{"compound": "Mg2Si", "space_group": "Pnma", "system": "(001) surface, 4.0 Å film", "method": "PBEsol", "electron work function [eV]": 3.12}
{"compound": "Ge1 S2 Sc3", "system": "(001) film, ~11 Å slab cut parallel to {110} of the cubic parent structure, with Ga occupying the outermost Sc sites", "method": "r²SCAN", "electron work function [eV]": 4.98}
{"compound": "tetragonal Pt2 Ta1", "space_group": "I4/mmm, tetragonal", "system": "(001)-oriented surface, d_slab = 16.8 Å", "method": "r²SCAN", "surface energy γ [J m-2]": 2.42}
{"compound": "orthorhombic Bi1 Rh4 Sb3 Sr2", "space_group": "C222, orthorhombic", "system": "point defect As_Sb (5-fold site), site fraction 1/9", "method": "PET-MAD-S 1.6 (machine-learned potential)", "ΔE_sub [eV]": -0.24}
{"compound": "tetragonal Co1 Cr8", "space_group": "I4/mmm, tetragonal", "system": "(100)-oriented surface, d_slab = 8.4 Å", "method": "PBEsol", "remark": "doubtful", "electron work function [eV]": 3.87}
{"compound": "tetragonal Hf5 Sb2 Sn1", "space_group": "I4/mcm, tetragonal", "method": "r²SCAN", "average volume per atom [Å³ per atom]": 21.5}
{"compound": "Ti4O5", "space_group": "I4/m", "system": "H substituting for O (4-fold site), 1 in 20", "method": "HSE06", "ΔE_sub [eV]": 5.52}
{"compound": "cubic Co3 Fe1 Sn4", "space_group": "Im-3m, cubic", "method": "PBEsol", "average volume per atom [Å³ per atom]": 15.0}